Task: estimate the r2SCAN+rVV10 result for an N atom (in C9H17HfN2; bonded to 2 C and Hf; accepting an H bond from O; one of 2 alike) of the adsorbed product of the step O-H* + HfCp(NMe2)3 → O-Hf(C5H5)(NMe2)2* + HNMe2 on silanol-terminated SiO2 (α-cristobalite, (101) face) with 4.9 single ≡Si–OH sites per nm² (coverage 0.61 per nm²) (remark: the product may have lower forms).
Answer: bond length N-C 1.46 Å, bond length N-Hf 2.10 Å, hydrogen-bond length from H to its acceptor (accepted from O) 1.66 Å and height above the adsorbate-free surface's top heavy atom 2.0 Å